First-principles data

MgTeO$_{4}$ (P2$_{1}$/c) was studied in DFT-HSE06, where its computed smallest valence-to-conduction band separation at the same k-point equals 3.30 eV.